First-principles data

MgAgP [P4/nmm, #129]
functional: LDA
elastic constant C44: 40.50 GPa
Poisson's ratio (Hill average): 0.327
longitudinal speed of sound in a polycrystal: 5.174 km/s
transverse speed of sound in a polycrystal: 2.623 km/s
elastic Debye temperature: 341.8 K

TiGeO4 [I-4m2, #119]
functional: AM05
volume: 11.3 Å³/atom

Ti6AlSn [P4/mmm]
functional: r2SCAN
density of states within about 0.2 eV of the Fermi level: 1.075 states/eV per atom

CSi7 [R3m]
functional: LDA
density of states within about 0.2 eV of the Fermi level: 0.100 states/eV per atom

CaZn2As2 [P-3m1, #164]
functional: LDA
mean electron mass: 0.19 m_e

Rb2WOCl5 [I4mm, #107], under uniaxial strain of +1.5% in the [001] direction
functional: r2SCAN
mean transverse strain: -0.430 %

LiIn3P2Se2 [P-4m2, #115]
functional: MACE-MPA-0 (machine-learned potential)
remark: without LO-TO splitting
top optical phonon: 331 cm-1

LaSnSbO6 [P312, #149]
functional: PET-MAD-S 1.6 (machine-learned potential)
volume: 14.3 Å³/atom

Pd2AuSbSn [P3m1, #156]
functional: r2SCAN
volume: 19.8 Å³/atom

LiCa2PSe [P4/mmm]
functional: HSE06
computed band gap: 2.04 eV

W2Mo2SSe7 [P3m1, #156]
functional: r²SCAN+rVV10
volume: 20.3 Å³/atom

Pd2AgAs [Fm-3m]
functional: r²SCAN+rVV10
volume: 15.7 Å³/atom